Formula; Case; Functional; Remark; Shortest bond length between an H atom of the adsorbate and an O atom of the surface [Å]
atomic H adsorbed on TiN(111), with a full layer of O in the places of the next N; 1.08/nm² coverage; rev-vdW-DF2; an idealized termination; 0.97